Simulation summary

Task: estimate the r2SCAN+rVV10 result for Ta substituting for In in Bi2Te3-type In2Te3 in R-3m (12.5% Ta).
Answer: DOS near EF (about ±0.4 eV) 0.253 states/eV per atom